Calculated properties

Q: What does rev-vdW-DF2 give for the band of the rock of NH2 bonded to two Hf (3 modes per cell) at the reacting site before the step N-H* + HfCl4 → N-HfCl3* + HCl on aminated monoclinic HfO2(001), with 3.8 bridging NH2 and 3.8 bridging OH per nm² (1.1 nm² cell) (remark: such values missed their lab check in r2SCAN+rVV10)?
A: The harmonic vibrational frequency (intensity-weighted average) is 573 cm-1.

Q: What does PBEsol on r2SCAN+rVV10 geometries give for a capacitor at V = 0 (film: wurtzite Al0.67Sc0.33N (0001), both electrodes: TiN (111) with Ti termination) (8 cation planes thick, ordered alloy with zigzag chains of the rarer cation, rock-salt TiN strained to fit the film, abrupt single-domain model, polarized from bottom to top, with one N vacancy in the layer of cation plane 7 from the bottom, one per 55 Å², neutral cell) (remark: not checked against measurements; the electrode is strained by up to 5.6%)?
A: The uncorrected energy cost of creating a vacancy, taking N2 at 0 K as the reference state is 3.91 eV.

Task: estimate the TASK result for missing O atom with N added, near the boundary of amorphous HfO2 on amorphous InGa3Zn2O8 (1.4 angstroms inside the InGa3Zn2O8 (amorphous) from interface 1) (remark: one site in one model; includes a wider rearrangement of the stack; the same calculation in HSE06 missed its lab check).
Answer: (+1/-1) charge transition level above the a-InGa3Zn2O8 VBM 1.63 eV

Task: estimate the r2SCAN+rVV10//rev-vdW-DF2 result for the reaction Al(CH3)* → Al* + CH3* on Al-terminated γ-TiAl(110) precovered with 11.0 C per nm² (surface cell area 1.37 nm²) (remark: the same calculation in rev-vdW-DF2 missed its lab check on clean surfaces' barriers; the layer has a lower arrangement that the search missed; the saddle has no imaginary mode on a rigid slab; the surface itself rearranges; counts from the reactant's rearranged layer; may include a further rebuilding of the surface; the slab's lower magnetic state isn't used).
Answer: ΔEa,app (covered − clean), with gas-phase reference states -0.82 eV

Task: estimate the rev-vdW-DF2 result for the reaction Ir(Me-amd)(CO)2* → Ir(Me-amd)(CO)* + CO* on Ir(111) precovered with 23.0 B per nm² (1.61 nm² cell, Me-amd: N,N'-dimethylacetamidinate) (remark: this method missed its lab check on clean surfaces' barriers; the layer has a lower arrangement that the search missed; the surface itself rearranges; the search may have missed a lower arrangement of the layer; the path may rise further; only an estimate, as no saddle converged).
Answer: transition-state energy referenced to the vapor-phase reactant -3.36 eV

Q: What does harmonic transition-state theory on optB88-vdW//rev-vdW-DF2 give for cleavage of Al(CH3)2BrCl* into Al(CH3)2Cl* + Br* on a D0₂₃ ZrAl3(110) slab terminated by Al (remark: the same calculation in rev-vdW-DF2 missed its lab check on barriers; DFT didn't follow the whole path)?
A: The log10 of the forward rate coefficient in s⁻¹ at 200 °C is 7.6, the log10 of the forward rate coefficient in s⁻¹ at 300 °C is 8.5, the log10 of the forward rate coefficient in s⁻¹ at 400 °C is 9.1 and the log10(k_rev/s⁻¹) at 300 °C, per site at unit coverages is 6.0.

Task: estimate the r2SCAN meta-GGA result for an O atom (bonded to 2 Ga and 1 Zn; to 2 Ga and 2 Zn without the defect; 3.58 Å from the defect) at interstitial H (charge -1; as a hydroxyl; nearest metals Zn at 2.4 Å, Zn at 2.5 Å, Ga at 2.6 Å, Zn at 2.7 Å and Ga at 2.9 Å) in amorphous Ga-Zn oxide (Ga:Zn = 1:1) (remark: not checked against measurements; a learned potential made the glass; metals trap two of the electrons; without the cell's charged background, about 0.2 eV higher per unit of positive charge; with the core hole its sign may differ).
Answer: O 1s binding energy shift in the initial-state approximation, relative to the O mean in the pristine film -0.04 eV and initial-state chemical shift of the O 1s XPS binding energy from the same atom's defect-free value -0.47 eV

Q: What does r2SCAN meta-GGA give for the Ge_Zn defect in sphalerite ZnTe (lowest-energy configuration for each charge state) (remark: not checked against measurements)?
A: The diagonal component of the isotropic elastic dipole tensor, P11 = P22 = P33 (charge state 0, positive for lattice expansion) is 5.5 eV.